{"formula": "Ga₂AlAs₃", "sg": "Cmc2₁", "case": "Cmc21 order with 56% unlike pairs", "xc": "GFN1-xTB (tight binding)", "E_rel (reference: Cmc21 ordering, 33% unlike pairs) [meV/atom]": -8.834}